Formula  Symmetry  Case  Theory  Result
AsPO5  P212121  at 600 K  r2SCAN meta-GGA  cubic anharmonic force as a percentage of the harmonic force at classical thermal displacements 17; percentage share of four-phonon interactions in the scattering of heat-conducting phonons 16; coherence contribution to lattice thermal conductivity in percent 13
Ba3Sc2WO9  P-3m1  at 600 K  r2SCAN meta-GGA  lattice thermal conductivity (k$_L$) 2.8 W/m-K; lattice thermal conductivity κ$_{pure}$ of isotopically pure material 2.8 W/m-K; lattice thermal conductivity at a grain size of 100 nm 2.4 W/m-K; lattice thermal diffusivity 1.0 mm²/s; ρc_v 2.79 MJ/(m³ K); heat-capacity-weighted anharmonic phonon linewidth as a percentage of frequency 4.7
orthorhombic RhPtCuS$_4$  No. 74  -  r2SCAN meta-GGA  highest polar longitudinal optical phonon frequency 380 cm-1
Sc2Te3  P-31c  holes  HSE06+SOC  Seebeck coefficient at 600 K and a carrier concentration of 1e+18 cm⁻³ 408 uV/K; Seebeck coefficient at 600 K and a carrier concentration of 1e+19 cm⁻³ 256 uV/K; Seebeck coefficient at 600 K and a carrier concentration of 1e+20 cm⁻³ 103 uV/K